Simulation summary

Within DFT (LDA), Ta6GaGe [Pm-3, No. 200] (remark: doubtful: it includes the strain energy of another functional's geometry) is found to have an alloy formation enthalpy from the Pm-3n parent compounds Ta3Ge and Ta3Ga of 2.883 meV/atom.